Compound	Symmetry	Theory	ε2^inter(0.5 eV)	ε2^inter(0.75 eV)	ε2^inter(1 eV)	ε2^inter(1.25 eV)	ε2^inter(1.5 eV)	ε2^inter(2 eV)
KSrReH9	Pnma	r2SCAN meta-GGA	3.8	7.0	3.7	2.5	3.8	2.9
Ag4Se	I4/m, no. 87	r2SCAN meta-GGA	25	28	27	21	17	14